1. Ca4CrRe2O12 (R-3m): PBE+U ΔH_f -2.67 eV atom⁻¹
2. wurtzite zinc monoselenide: GW (G0W0 from PBE) calculated bandgap 2.41 eV; vs experiment: band gap 2.8 eV (wurtzite, 300 K, direct)
3. MoAg₆ intermetallic (Fm3̄m, No. 225), -0.5% uniaxial strain along [111]: EAM (force field) E_strain 0.185 meV atom⁻¹, uniaxial stress (tension positive) -0.623 GPa
4. CoGa intermetallic (Pm3̄m, No. 221), on the lattice of CoFe: r²SCAN calculated bandgap 0.00 eV
5. ZrTaNb₂N₄ (zirconium tantalum niobium nitride) (Pmm2, No. 25), -2% biaxial strain in the (001) plane: r²SCAN DOS within ~0.2 eV of E_F 0.319 states/eV per atom, E_strain 18.79 meV atom⁻¹, mean in-plane stress σ_∥ (positive = tensile) -13.96 GPa
6. spinel Lu₂CdS₄: GGA-PBE C44 31.85 GPa, Poisson's ratio (Hill) 0.334, polycrystalline P-wave velocity 4.167 km s⁻¹, transverse elastic wave velocity in the polycrystal 2.079 km s⁻¹, Debye characteristic temperature from elastic data 239.1 K
7. Mg₃Sb₂P₄ (P4̄3m, No. 215), +1.2% biaxial strain in the (001) plane: MACE-MPA-0 (machine-learned potential) lowest optical-branch frequency at the BZ center (negative for an imaginary mode) 90.06 cm^-1
8. ordered Cs₁.₅Rb₀.₅LiInF₆ (R3m, No. 160): r²SCAN ΔH_f -3.02 eV atom⁻¹
9. ScAlO₃ (scandium orthoaluminate) (R32, No. 155), +0.75% biaxial strain in the (11-20) plane: GGA-PBEsol E_strain 1.173 meV atom⁻¹, mean in-plane stress σ_∥ (positive = tensile) 2.618 GPa
10. CdGeO₂I₂ (Pmm2, No. 25): optB88-vdW calculated bandgap 0.00 eV
11. ordered In₀.₂₅Ga₀.₅Al₀.₂₅As (P4̄m2, No. 115), -2.4% uniaxial strain along [100]: PW91 E_strain 4.522 meV atom⁻¹, uniaxial stress (tension positive) -2.391 GPa
12. B19 MoIr: PET-OMAD-S (machine-learned potential) ΔH_f -0.33 eV atom⁻¹
13. NiAs-type VP (P63/mmc): GGA-PBE DOS within ~0.4 eV of E_F 0.611 states/eV per atom
14. ordered Hf₀.₅Zr₀.₅GeO₄ (I4̄m2, No. 119): GGA-PBE ΔH_f -2.57 eV atom⁻¹
15. Hf₂P (hafnium phosphide) (P6̄2m, No. 189): RPBE atomic volume 18.4 Å³ per atom
16. Ca6MnN5 (P63/mcm), spins alternating (0001) planes: GGA-PBEsol atomic volume 16.7 Å³ per atom
17. ordered In₀.₆Ga₀.₄P (R3m, No. 160): GFN1-xTB (tight binding) K_0 70 GPa
18. GeCSi₄N₈ (R3m, No. 160): GFN1-xTB (tight binding) atomic volume 9.3 Å³ per atom
19. ordered Hg₀.₅Zn₀.₅Te (R3̄m, No. 166): r²SCAN calculated bandgap 0.00 eV
20. Sc₂Ge₂Se₂S₃ (P3m1, No. 156): PBEsol0 calculated bandgap 1.95 eV
21. Y₂MnFePb₂ intermetallic (P4̄m2, No. 115): GGA-PBEsol ΔH_f -0.12 eV atom⁻¹
22. Na₆CdI₈ (sodium cadmium iodide) (Fm3̄m, No. 225): PBE+D3 (remark: without LO-TO splitting) highest-frequency Γ mode without LO–TO splitting 216 cm^-1
23. AlB2Sb2P (P3m1): GGA-PBEsol atomic volume 18.0 Å³ per atom
24. MoSe₂ (molybdenum(IV) selenide), isolated sheet: GGA-PBE lowest optical-branch frequency at the BZ center (negative for an imaginary mode) 155.6 cm^-1